NiCu₉ in Cm was studied in GAM, where its mean density of states in a window of roughly ±0.2 eV centred on E_F equals 0.365 states/eV per atom.